When MgZn2AsClI2 [Pm] is calculated with Hartree-Fock (remark: doubtful: it includes the strain energy of another functional's geometry), the alloy formation enthalpy from the Pm parent compounds Zn₃AsClI₂ and Mg₃AsClI₂ is -35.62 meV atom⁻¹.

When Mg2ZnAsClI2 [Pm] is calculated with Hartree-Fock (remark: doubtful: it includes the strain energy of another functional's geometry), the alloy formation enthalpy from the Pm parent compounds Zn₃AsClI₂ and Mg₃AsClI₂ is -40.10 meV atom⁻¹.